Compound & System & Method & Remark & q$_{Bader}$(attacked Al) [e] & net atomic charge of the leaving N from Bader analysis [e] & q$_{Bader}$(N of the molecule) [e] & Partial charge (Bader) on the transferred H [e] \\
\hline
vitreous Al$_3$O$_3$N & reaction Al-N + NH3 → Al-NH2 + H-N of one molecule with one Al-N bond, at one 1.91 Å bond picked as typical, with the attacked Al bonded to 1 O and 3 N, and the leaving N to 4 Al at angles of 87°, 113° and 114° to the bond, at the transition state & r2SCAN+rVV10 & a learned potential made the glass; other bonds change too; the attacked bond doesn't fully break & 2.44 & -2.18 & -1.56 & 0.41 \\